Computed values

| crystal | space group | system | method | result |
|---|---|---|---|---|
| KPbBiTeO₆ | R3̄ | - | DFT (r2SCAN) | shear modulus 18 GPa; Young's modulus E 48 GPa |
| LaHfSb | I4/mmm | - | DFT (r2SCAN) | B0 74 GPa |
| Ca₃IrO₆ | R3̄ | - | DFT (r2SCAN) | shear modulus 48 GPa; Young's modulus E 125 GPa |
| NiSnGe2As4 | I-42m | (103) surface, no spin | r²SCAN+rVV10 | WF 4.8 eV |
| AgAlO₂ (silver aluminate) | Pna2₁ | - | hybrid DFT (HSE06) | calculated smallest valence-to-conduction band separation at the same k-point 2.64 eV |
| Zn₁₆GaGe₁₅N₃₂ | P1 | - | DFT (r2SCAN) | shear modulus 95 GPa; Young's modulus E 243 GPa |
| Cs₂Sn₂O₃ | I2₁3 | - | DFT (r2SCAN) | shear modulus 14 GPa; Young's modulus E 34 GPa |
| CoSn₂ (cobalt distannide) | I4/mcm | - | DFT (r2SCAN) | shear modulus 67 GPa; Young's modulus E 165 GPa |